| formula | functional | remark | result |
|---|---|---|---|
| BH2Cl* → BH2* + Cl* on Ir(111) | rev-vdW-DF2 | this method missed its lab check; the barrier may be far too high, as the path may not begin at the reactant's lowest pose; further bonds break past the saddle | energy barrier for the surface reaction from the adsorbed initial state 1.17 eV; transition-state energy referenced to the vapor-phase reactant -0.90 eV |
| dissociative electron ionisation of an isolated InCl(NH2) molecule into In(NH2)⁺, atomic chlorine and 2 outgoing electrons | B2GP-PLYP-D3(BJ)//ωB97X-D3(BJ) | not checked against measurements | thermochemical threshold at 0 K 10.04 eV |